DFT results

PtPdSi (No. 189), (0001) biaxial strain, ε = -1% by DFT (PBE) => strain perpendicular to the (0001) plane 1.521 %